DFT results

An O atom (bonded to 1 In and 3 Zn; 2.65 Å from the defect) at interstitial H (charge -1; as a hydroxyl; nearest metals Zn at 2.4 Å, Ga at 2.4 Å, Zn at 2.5 Å, In at 2.7 Å and In at 2.8 Å) in InGaZnO4 with an amorphous structure was studied in r2SCAN (remark: not checked against measurements; a learned potential made the glass; metals trap two of the electrons, and in HSE06 such forms are almost never as stable as charge +1; without the cell's charged background, about 0.2 eV higher per unit of positive charge; with the core hole its sign may differ), where its initial-state O 1s binding-energy shift (relative to its element's mean in the defect-free film) equals -0.12 eV and its initial-state O 1s binding-energy shift (relative to the same atom without the defect) equals -0.05 eV.